Calculated properties

Task: estimate the r²SCAN result for an O atom (bonded to 1 Ga and 2 Zn; 3.74 Å from the defect) at interstitial H (charge -1; as H on metal; nearest metals Zn at 1.7 Å, Zn at 1.8 Å, Zn at 3.5 Å, Ga at 3.6 Å and In at 3.7 Å) in amorphous InGaZnO4 with a low mass density of 5.24 g cm⁻³ (remark: such values missed their lab check; a learned potential made the glass; usually not the lowest form at this charge; includes a lasting rearrangement of the glass).
Answer: ¹⁷O quadrupole coupling C_Q (eQV_zz/h) 4.48 MHz and electric field gradient asymmetry parameter 0.39